Crystal & System & Functional & Remark & Potential energy of interaction with the atoms 1.5 Å apart [eV] & Potential energy of interaction with the atoms 1.6 Å apart [eV] & Potential energy of interaction with the atoms 1.8 Å apart [eV] & Potential energy of interaction with the atoms 2 Å apart [eV] \\
\hline
isolated neutral Mg–Cl atom pair & pair energy minus the sum of the isolated-atom energies, lowest state found & scalar-relativistic ωB97M-V & not checked against measurements & 5.561 & 2.208 & -1.446 & -2.834 \\